DFT results

Cs<sub>2</sub>Ni<sub>3</sub>S<sub>4</sub> [Fmmm], at 600 K; DFT-r2SCAN; phonon thermal conductivity in the a direction inside one 100 nm grain 1.9 W/m-K; single-grain lattice thermal conductivity κ<sub>l</sub> (b axis, 100 nm grain) 1.7 W/m-K; grain-interior phonon thermal conductivity parallel to c at 100 nm grain size 0.21 W/m-K